Simulation summary

hexagonal boron nitride, boron–nitrogen complex (BN–NB), q = -1, S = 1/2, approximately C1 symmetry, experimental lattice
functional: HSE06
remark: this charge is never the stable one
sum of B atomic spin populations: 0.89 electrons
sum of N atomic spin populations: 0.11 electrons